Computed values

[r²SCAN] InGaZnO₄ (amorphous, quench rate = 270 K/ps), O atom (bonded to 1 In and 3 Zn at 1.89 to 2.17 Å) (the higher in coupling of 2 such), defect-free, quenched sample 8 (remark: such values missed their lab check; a learned potential made the glass): quadrupole coupling C_Q of ¹⁷O = 3.57 MHz, field-gradient asymmetry η = 0.44
[DD-RSH-CAM] tetragonal perovskite barium titanium oxide, yttrium incorporated on the barium sublattice (YBa) (remark: the perfect host is probably unstable at 0 K; a further charge may be stable; this method missed its lab check): highest stable charge = 1 e, lowest stable charge = 0.00 e
[RPBE] •N=Si2 center near the interface of Si₂N₂O on Si(001), 4.6 Å into the amorphous Si2N2O from interface 1, total charge 0, reaction: N-H + H′2 → N-H′ + HH′ (remark: one path at one site in one model; more than one step, with one saddle converged; not checked against measurements): energy of the transition state relative to the neutral passivated site alone and H2 in the gas = 2.42 eV
[r²SCAN] interstitial oxygen in amorphous indium gallium zinc oxide (In:Ga:Zn = 2:1:2), mean over sites, Fermi level at the conduction band minimum, against ½O2 (remark: a learned potential made the glass; not checked against measurements, and a related check on crystals missed): formation energy (charge 0) = 0.73 eV, formation energy (charge -2) = -0.43 eV
[PBEsol ΔSCF on r2SCAN+rVV10 geometries] pristine ruthenium (0001) substrate, O atom (bonded to S, and to Ru of the surface; one of 2 alike) of intact adsorbed SO2, coverage 0.99 per nm²: core-level O 1s binding energy (from the Fermi level, calibrated to one measured line) = 530.42 eV
[harmonic transition-state theory on optB88-vdW//rev-vdW-DF2] SiH₂Cl* → SiH₂* + Cl* on the Si-terminated (101̄1) surface of hexagonal MoSi₂ (remark: the same calculation in rev-vdW-DF2 missed its lab check on barriers; a pose with a barely broken bond is lower; the path may rise further; only an estimate, as no saddle converged): log10 of the forward rate constant in s⁻¹ (200 °C) = 11.7, log10 of the forward rate constant in s⁻¹ (300 °C) = 11.8, log10 of the forward rate constant in s⁻¹ (400 °C) = 11.8
[harmonic transition-state theory on r2SCAN+rVV10//rev-vdW-DF2] breakdown of CHCHCH already adsorbed on Al/Ni-terminated NiAl(110) into C₂H₂* and CH* (remark: the same calculation in rev-vdW-DF2 missed its lab check on barriers): log10 of the forward rate constant in s⁻¹ (200 °C) = 3.6, log10 of the forward rate constant in s⁻¹ (300 °C) = 5.3, log10 of the forward rate constant in s⁻¹ (400 °C) = 6.4, log10 of the backward rate constant in s⁻¹ (300 °C, per site at unit coverages) = 4.7
[PBEsol ΔSCF on HSE06 geometries] GaN capped with Si₃N₄ on its polar surfaces, N atom (bonded to 3 Si at 1.69 to 2.14 Å; 2.7 Å from the defect's centre; 3.4 Å into the amorphous Si3N4 from the interface at the Ga face (0001) of GaN) at an N vacancy (charge -1; 3.7 Å into the amorphous Si3N4 from the interface at the Ga face (0001) of GaN) in a stack (remark: atoms' shifts narrowly missed their lab check; one small model of the interface; includes a wider rearrangement of the stack; atoms move off their sites; includes this model's interface dipole): final-state (screening) part of the N 1s shift (relative to the mean line inside the GaN without the defect) = 0.40 eV
[r²SCAN] amorphous Ga-Zn oxide (Ga:Zn = 1:5), O atom (neighbours Zn at 1.92 Å (which has 3 O), Zn at 1.95 Å (4 O), Zn at 2.01 Å (4 O), Zn at 2.20 Å (4 O)), defect-free, quenched sample 2 (remark: not checked against measurements; a learned potential made the glass): initial-state O 1s binding-energy shift (relative to its element's mean in the defect-free film) = 0.47 eV
[r2SCAN + spin-orbit coupling] orthorhombic CoW₂B₂ (#71) (remark: not checked against measurements): Fermi surface area summed over both spins = 27.8 Å⁻², mean Fermi velocity = 3.95 ×10⁵ m/s, density of states at the Fermi level = 0.506 states/(eV atom)
[LDA] Pca2₁ ZrO₂ with 6.25% Sc on cation sites, compensated by vacancies on 1.56% of O sites, (001) film at -2% biaxial strain, one quasi-random Zr30Sc2O63 cell, uniform polarization reversal with oxygen crossing the cation planes, through Pbcm (remark: not checked against measurements): energy of the reversed state relative to the start, with the dopants left in place = 1.4 meV per formula unit, spontaneous polarization (half the charge switched along c) = 66.8 μC/cm²
[PBE0-D3(BJ)//ωB97X-D3(BJ)] exchange reaction MoCl₅(g) + SiH(CH₃)₃(g) → MoHCl₄(g) + SiCl(CH₃)₃(g) (remark: not checked against measurements): activation enthalpy at 298 K (from separated reactants, doublet path) = 8.3 kJ/mol
[ωB97M-V/C-PCM//B3LYP-D4] hydrolytic Si–N scission mediated by aqueous H₃PO₄ in a Si(OH)₃-N(SiH₃)₂ cluster representing silicon nitride, 3 further explicit waters, etchant at 1 mol/L, associative path (remark: this method missed its lab check): Gibbs energy of the reactant complex relative to the separated reactants (25 °C) = 15.3 kJ/mol, Gibbs energy of the first transition state relative to the separated reactants (Si-O forms, 25 °C) = 74.9 kJ/mol, Gibbs energy of the first intermediate relative to the separated reactants (adduct, 25 °C) = 52.9 kJ/mol, Gibbs energy of the second intermediate relative to the separated reactants (adduct, 25 °C) = 39.7 kJ/mol, Gibbs energy of the product complex relative to the separated reactants (25 °C) = 0.6 kJ/mol
[r²SCAN] monoclinic P21/c ZrO₂ with 6.25% cation-site Y doping and 1.56% of O sites vacant for charge compensation, clamped to the polar phase's (001) plane at -1% biaxial strain, in its own lowest orientation, one quasi-random Zr30Y2O63 cell (remark: not checked against measurements): shortest edge of the pseudocubic cell = 5.037 Å, middle edge of the pseudocubic cell = 5.243 Å, longest edge of the pseudocubic cell = 5.382 Å
[r²SCAN] cubic boron nitride (#216), oxygen in an interstitial position (Oᵢ), in the lowest form on its migration path (remark: not checked against measurements): relaxation volume (charge 0) = 10.3 Å³
[r2SCAN+rVV10] perovskite LaScO3, (001) film at +2% biaxial strain, space group P21/m (remark: not checked against measurements): strain energy relative to the stress-free cell = 49.4 meV per formula unit, mean in-plane stress (positive if tensile) = 5.8 GPa
[r²SCAN] hexagonal tungsten carbide (#187), ruthenium hopping between interstitial positions (remark: not checked against measurements): migration barrier (within the (001) plane) = 0.90 eV, upper bound on the migration barrier (in all three dimensions) = 3.53 eV, solution energy at the highest saddle (against bulk Ru) = 11.84 eV
[ωB97M-V//ωB97X-D3(BJ)] dissociation of gaseous SiCl(SH) into SiCl and SH (remark: not checked against measurements): bond dissociation energy at 0 K = 3.71 eV
[HSE06 on r2SCAN geometries] amorphous gallium zinc oxide with an atomic Ga:Zn ratio of 1:1, O atom (bonded to 2 Ga and 1 Zn at 1.83 to 1.98 Å) (the lower in coupling of 2 such), defect-free, quenched sample 1 (remark: such values missed their lab check; a learned potential made the glass): quadrupole coupling C_Q of ¹⁷O = 4.71 MHz
[r2SCAN+rVV10] non-crystalline Si₃N₄ with 4.3 surface NH₂ and 4.3 surface NH per square nanometer, reaction N-H* + MoO2Br2 → N-MoO2Br* + HBr at a full inhibitor layer of acetic acid (bound by AcOH + NH2* → C2H3O2* + NH3; 4.3 per nm²), 1.16 nm² cell (remark: not checked against measurements; its edge-sharing tetrahedra may be unusually reactive; one patch of a glass that a learned potential made; the slab has a lower form): transition-state energy (relative to the separated reactants) = 0.50 eV, activation barrier (from the adsorbed state) = 1.49 eV, shift of the transition-state energy by the inhibitor (inhibited less uninhibited surface, each at its best site) = 1.32 eV, reaction energy (from the separated reactants to the adsorbed products) = -0.06 eV, reaction energy (from the separated reactants to the separated products) = 0.00 eV
[B2GP-PLYP-D3(BJ)//ωB97X-D3(BJ)] gaseous MoF2(NH2)⁻, triplet, anion of: amidodifluoromolybdenum (remark: a ground state's spin is unsure; spin-contaminated): electronic energy of the quintet relative to the triplet = 0.11 eV
[HSE06 at r2SCAN's lattice] monoclinic hafnium dioxide, defect pair of hydrogen in an interstitial position and fluorine incorporated on the oxygen sublattice (Hᵢ–F_O), charge 0, at a 3-fold site of O, C1 symmetry: mean distance from H to 2 Hf neighbours (for the defect's H) = 2.033 Å, bond length F-H (at the defect) = 2.126 Å
[DD-PBE0] F-doped amorphous In-Ga-O (one F_O, In:Ga = 1:1), at an O site originally bonded to Ga at 1.85 Å, Ga at 1.88 Å, Ga at 2.04 Å, Fermi level at the conduction band minimum, against ½F2 and ½O2 (remark: a learned potential made the glass; not checked against measurements; one site in one model): formation energy (charge -1) = 1.66 eV
[PBE0-D3(BJ)//ωB97X-D3(BJ)] gas-phase ion-pair formation e⁻ + Sn(allyl)Me3 → Sn(allyl)Me2⁺ + CH3⁻ + e⁻ (remark: not checked against measurements): thermochemical threshold energy at 0 K = 9.00 eV
[RPBE ΔSCF on r2SCAN+rVV10 geometries] p(2×1)-O/Mo(110) (0.5 ML, threefold hollow), F atom (in C5HF6O2; bonded to C; one of 6 alike) of reacted hexafluoroacetylacetone (enol) (split into C5HF6O2 (on Mo) and H (on O)), coverage 0.89 per nm² (remark: not checked against measurements; other products may be lower): core-level F 1s binding-energy shift (relative to F bonded to C in gaseous Hhfac, 1.32 Å from its heavy neighbour, after adding the adsorbate-free surface's work function) = -2.37 eV
[B3LYP-D4/C-PCM] second TS of Si-N bond scission by the HF₂⁻ ion in aqueous solution (Si(NH₂)F₂-N(SiH₃)₂ cluster model of silicon nitride), 3 further explicit waters, etchant at 1 mol/L, associative path; at this point: 2 H transfers: Si-N distance (bond to the leaving group) = 1.739 Å, magnitude of the imaginary frequency = 877 cm-1
[BEEF-vdW on rev-vdW-DF2 geometries] TiO₂ (anatase, (101) surface, no adsorbates), ordered monolayer of the thiol C6H6S (R-SH → RS* + H*, R = phenyl, H* on a surface anion) (remark: not checked against measurements; a small difference, which magnifies errors; at one density or more, protons moved, so the layer isn't quite the equation's product): reaction energy per added molecule (on going from 2.58 to 3.45 per nm², negative if favourable) = 0.3 eV
[ωB97M-V//ωB97X-D3(BJ)] the gas-phase dissociative ionization e⁻ + Sn(iPr) → Sn⁺ + iPr + 2 e⁻ (remark: not checked against measurements): thermochemical threshold energy at 0 K = 8.88 eV
[r2SCAN + T-matrix and Boltzmann transport] cubic magnesia (#225), zirconium incorporated on the magnesium sublattice (ZrMg), charge +2, no free-carrier scattering, 1e20 defects/cm³ (remark: this method missed its lab check on dopants that give free carriers; the defect's scattering is probably a little low): lattice thermal conductivity at 300 K (with only the defect's force-constant change) = 45.6 W/(m K)
[rev-vdW-DF2] cyclo[C(C)CCHCHCH] adsorbed on Rh(211): net Bader charge on the adsorbate = -0.68 e, work function change on adsorption (one adsorbate per 1.07 nm²) = -0.51 eV, highest harmonic wavenumber of the adsorbate = 3096 cm-1
[LAK on r2SCAN geometries] amorphous oxide with a metal composition of In:Ga:Zn = 1:2:1, O atom (bonded to 2 Ga and 1 Zn; 2.54 Å from the defect) at an O vacancy holding one H (charge +1; as H on metal; the missing O was bonded to 3 Ga; nearest metals Ga at 1.9 Å, Ga at 2.3 Å, Ga at 2.3 Å, Zn at 2.5 Å and Ga at 3.4 Å) (remark: such values missed their lab check; a learned potential made the glass): quadrupole coupling C_Q of ¹⁷O = 4.98 MHz
[ωB97M-V//ωB97X-D3(BJ)] gaseous MoCl3Br, name: bromotrichloromolybdenum: Mo 4d share of the extra electron's orbital in the relaxed anion = 64 %, Cl 3p share of the extra electron's orbital in the relaxed anion = 19 %, Br 4p share of the extra electron's orbital in the relaxed anion = 14 %, root-mean-square radius of the extra electron's orbital in the relaxed anion = 1.8 Å